First-principles data

- gas-phase reaction Ti(NMe2)3(O2CH) → Ti(NMe2)3 + O2CH: a collision-limit estimate on ωB97M-V//PBE0-D3(BJ) (remark: not checked against measurements) maximum possible log10 k∞ at 200 °C, k∞ in s⁻¹ -33.2, maximum possible log10 k∞ at 300 °C, k∞ in s⁻¹ -24.0, maximum possible log10 k∞ at 400 °C, k∞ in s⁻¹ -17.6
- In4AsP3 [P-43m], interstitial B, an ordered alloy: DD-RSH-CAM (remark: a charge may not be stable; a lower state may be missing; this method missed its lab check) maximum stable charge state, q_max 3 e